DFT results

amorphous 5:1:3 indium-gallium-zinc oxide, O atom (bonded to 1 Ga and 2 Zn; 1.67 Å from the defect) at interstitial H (charge -1; as a hydroxyl; nearest metals Zn at 2.3 Å, Zn at 2.4 Å, In at 2.5 Å, Zn at 2.7 Å and Ga at 2.8 Å) by r²SCAN (remark: not checked against measurements; a learned potential made the glass; the structure isn't a minimum in HSE06; it may ionize in a larger cell; metals trap two of the electrons, and in HSE06 such forms are almost never as stable as charge +1; includes a lasting rearrangement of the glass; without the cell's charged background, about 0.2 eV higher per unit of positive charge; with the core hole its sign may differ) → initial-state O 1s binding-energy shift (relative to its element's mean in the defect-free film) 0.13 eV, initial-state O 1s binding-energy shift (relative to the same atom without the defect) -0.32 eV
a-In-Ga-O (cation ratio In:Ga = 1:2), O atom (bonded to 3 In; 3.11 Å from the defect) at an O vacancy holding one H (charge -1; as H on metal; the missing O was bonded to 1 In and 2 Ga; nearest metals Ga at 1.8 Å, In at 2.1 Å, Ga at 2.4 Å, In at 3.0 Å and Ga at 3.6 Å) by r²SCAN (remark: not checked against measurements; a learned potential made the glass; it may ionize in a larger cell; metals trap two of the electrons, and in HSE06 such forms are almost never as stable as charge +1; without the cell's charged background, about 0.2 eV higher per unit of positive charge; with the core hole its sign may differ) → initial-state O 1s binding-energy shift (relative to its element's mean in the defect-free film) -0.63 eV, initial-state O 1s binding-energy shift (relative to the same atom without the defect) -0.10 eV